Simulation summary

A (100) slab of Ga3Mg3N5 (P-1) was studied in r2SCAN meta-GGA (remark: perhaps lowered by a distortion), where its surface energy γ equals 1.24 J m⁻².
Within r2SCAN meta-GGA, TiRh2 (Pnma) is found to have a shear modulus of 82 GPa and a modulus of elasticity in tension of 219 GPa.
ErSi2Sm2 (P4/mbm) was studied in r2SCAN meta-GGA, where its volumetric mass density equals 7.12 g/cc, its E_hull (compound itself excluded from the hull) equals -18 meV atom⁻¹ and its Fermi-level density of states equals 0.62 per eV per atom.
The (0001) surface of Hf2Ta2Al3 (P6/mmm) was studied in r2SCAN meta-GGA, where its surface energy γ equals 2.30 J m⁻².